DFT results

Crystal	Case	Method	Remark	O 1s XPS binding energy shift (initial-state approximation) referenced to the mean of all O sites in the defect-free film [eV]	Initial-state O 1s core-level binding energy shift relative to the same atom in the defect-free structure [eV]
amorphous oxide with a metal composition of In:Ga:Zn = 1:1:4	O atom (bonded to 1 In and 3 Zn; 3.74 Å from the defect) at interstitial H (charge -1; as H on metal; nearest metals Zn at 1.7 Å, Zn at 1.8 Å, Zn at 2.2 Å, Zn at 2.7 Å and Zn at 2.9 Å)	r2SCAN	not checked against measurements; a learned potential made the glass; usually not the lowest form at this charge; without the cell's charged background, about 0.2 eV higher per unit of positive charge; with the core hole its sign may differ	0.23	0.04
amorphous In-Zn oxide (In:Zn = 5:1)	O atom (bonded to 3 In; 3.25 Å from the defect) at an O vacancy holding one H (charge -1; as H on metal; the missing O was bonded to 3 In; nearest metals In at 1.9 Å, In at 2.0 Å, In at 2.4 Å, In at 2.7 Å and Zn at 4.0 Å)	r2SCAN	not checked against measurements; a learned potential made the glass; the structure isn't a minimum in HSE06; it may ionize in a larger cell; metals trap two of the electrons, and in HSE06 such forms are almost never as stable as charge +1; without the cell's charged background, about 0.2 eV higher per unit of positive charge; with the core hole its sign may differ	-0.45	0.05